DFT results

We ran r2SCAN on BaRu(BO<sub>3</sub>)<sub>2</sub> [R-3] and found that its antiferromagnetic ordering temperature is 41 K, its mean-field ordering temperature is 62 K, its Curie–Weiss temperature is 55 K, its magnon bandwidth is 24 meV, its fastest spin-wave speed is 2.2 km s⁻¹ and its magnon velocity (minimum) is 0.84 km s⁻¹.
When Zr4Ru5In [P4/mmm] is calculated with r2SCAN, the second-order elastic constant C<sub>11</sub> is 348 GPa, the second-order elastic constant C<sub>12</sub> is 114 GPa, the second-order elastic constant C<sub>13</sub> is 109 GPa, the second-order elastic constant C<sub>33</sub> is 342 GPa, the second-order elastic constant C<sub>44</sub> is 71.8 GPa and the second-order elastic constant C<sub>66</sub> is 84.5 GPa.
We ran r2SCAN+U on CrGeIrO6 [P42nm] and found that its m<sub>e</sub>* in the ab plane is 0.66 m0 and its electron effective mass along [001] is 4.1 m0.
When C<sub>3</sub>H<sub>6</sub>ClN<sub>3</sub> [P2<sub>1</sub>/c] is calculated with r2SCAN + SOC, the r2SCAN band gap with spin-orbit coupling is 4.81 eV.
When intermetallic HfRuSn [P-62m] is calculated with r2SCAN, the bulk modulus B is 172 GPa.
When Pa3WN7 [C2221] is calculated with r2SCAN, the formation energy per atom is -1.55 eV per atom.
We ran HSE06 on C<sub>14</sub>H<sub>11</sub>NO<sub>3</sub> [P2<sub>1</sub>] and found that its calculated smallest direct band-gap energy E<sub>g</sub>,dir is 3.61 eV and its calculated band-gap energy (incl. SOC) is 3.61 eV.
We ran r2SCAN+rVV10 on Sr2PbUS6 [R3] and found that its per-atom electron population of the occupied S(3p) states is 4.7 and its normalized first moment of the occupied S 3p projected density of states about the VBM is -2.07 eV.
When the 193Ir Mössbauer spectrum of calcium iridium arsenide Ca<sub>3</sub>Ir<sub>2</sub>As<sub>3</sub> [Cmcm] is calculated with r2SCAN, the Ir Mössbauer shift δ (w.r.t. Ir metal) is 0.05 mm/s.
When the thallium iron vanadium fluoride Tl<sub>2</sub>FeVF<sub>6</sub> [I4/mmm] is calculated with r2SCAN+U, the average electron effective mass is 0.47 m0.
When MgMn5Ti(PO4)6 [P1] is calculated with r2SCAN+U, the formation energy per atom is -2.47 eV per atom.
When the iron uranium bromide FeUBr<sub>6</sub> [C2/m] is calculated with HSE06, the calculated electronic band gap is 2.88 eV.
We ran r2SCAN on the lanthanum titanium nitride La<sub>3</sub>Ti<sub>2</sub>N<sub>6</sub> [I4/mmm] and found that its ħω_p is 2.30 eV, its rms electron group velocity at E<sub>F</sub> is 3.58 ×10⁵ m/s, its resistivity–mean free path product (ρλ) is 35.5 ×10⁻¹⁶ Ω m², its minimum unscreened plasma frequency is 0.16 eV, its ω<sub>p</sub>,max is 2.81 eV and its best-axis ρλ is 23.7 ×10⁻¹⁶ Ω m².
We ran r2SCAN on the strontium ytterbium iridium oxide Sr<sub>7</sub>YbIr<sub>2</sub>O<sub>12</sub> [R32] and found that its formation energy per atom is -2.59 eV per atom.
We ran r2SCAN on intermetallic Zr<sub>2</sub>Ir [I4/mcm] and found that its mean Bader atomic volume of zirconium is 17.3 Å³ and its mean Bader atomic volume of iridium is 26.4 Å³.
We ran r2SCAN on D019 Fe<sub>3</sub>Sn and found that its unscreened plasma energy of the conduction electrons is 5.22 eV, its minimum unscreened plasma energy over polarizations is 5.02 eV, its position of the lowest plasmon resonance is 16.35 eV, its solar absorptivity of the opaque material is 40 %, its VLT (10 nm film) is 24 % and its spectral extent of optical hyperbolicity is 0.00 eV.
When intermetallic Mg<sub>4</sub>Pd<sub>15</sub>Cu [P4/mmm] is calculated with r2SCAN, the L* (CIELAB colour) is 82, the CIE a* is 2, the CIELAB b* (+ yellow, − blue) is -1 and the CIELAB chroma is 2.
When Y4InAl3 [P4/mmm] is calculated with r2SCAN, the unscreened plasma energy of the conduction electrons is 3.30 eV, the minimum unscreened plasma energy over polarizations is 2.43 eV, the position of the lowest plasmon resonance is 13.23 eV, the Q<sub>LSP</sub> (−ε′/ε″) at 633 nm is 0.08, the solar absorptivity of the opaque material is 41 % and the VLT (10 nm film) is 17 %.
We ran r2SCAN on intermetallic La<sub>2</sub>Zn<sub>15</sub>Ga<sub>2</sub> [R-3m] and found that its calculated electronic band gap is 0.00 eV.
When the vanadium manganese silicide V<sub>4</sub>Mn<sub>5</sub>Si [P4/mmm] is calculated with r2SCAN, the ħω_p is 3.87 eV, the rms electron group velocity at E<sub>F</sub> is 4.53 ×10⁵ m/s, the resistivity–mean free path product (ρλ) is 16.0 ×10⁻¹⁶ Ω m², the minimum unscreened plasma frequency is 2.21 eV, the ω<sub>p</sub>,max is 4.47 eV and the best-axis ρλ is 12.5 ×10⁻¹⁶ Ω m².
We ran r2SCAN on intermetallic HfGa<sub>7</sub> [Fm-3m] and found that its ε′(633 nm) is -32 and its dielectric loss factor ε″ at 633 nm wavelength is 24.
We ran r2SCAN on IrPS [P2<sub>1</sub>/c] and found that its per-atom electron population of the occupied Ir(5d) states is 7.9, its normalized first moment of the occupied Ir 5d projected density of states about the VBM is -3.26 eV, its per-atom electron population of the occupied P(3p) states is 3.3, its normalized first moment of the occupied P 3p projected density of states about the VBM is -4.55 eV, its per-atom electron population of the occupied S(3p) states is 4.4 and its normalized first moment of the occupied S 3p projected density of states about the VBM is -4.81 eV.
When Na<sub>2</sub>HPO<sub>4</sub> [P2<sub>1</sub>] is calculated with HSE06, the calculated smallest direct band-gap energy E<sub>g</sub>,dir is 6.82 eV and the calculated band-gap energy (incl. SOC) is 6.76 eV.
We ran r2SCAN+rVV10 on the calcium aluminum telluride CaAl<sub>4</sub>Te<sub>7</sub> [Pmn2<sub>1</sub>] and found that its mean Bader atomic volume of calcium is 17.7 Å³, its mean Bader atomic volume of aluminum is 8.4 Å³ and its mean Bader atomic volume of tellurium is 50.2 Å³.